Calculated properties

TiGeO4 (Cmmm), (010) surface, 16.3 Å film; SevenNet-l3i5 (machine-learned potential); surface energy γ 0.85 J/m²
SiGe7 (#215); PET-OMAD-S (machine-learned potential); V/N 22.4 Å3/atom